{"compound": "calcium disilicide (CaSi2)", "space_group": "R-3m, rhombohedral", "system": "randomly distributed substitutional Si on Ca sites, 18% of Ca sites, equivalent to 6.1 per 100 total lattice sites", "method": "GGA-PBEsol", "remark": "many defects may have changed form on relaxing; not fully relaxed", "shortest distance from Ca to the nearest Ca [Å]": 3.63, "shortest distance from Ca to the nearest Si [Å]": 2.81, "shortest distance from Si to the nearest Si [Å]": 2.32}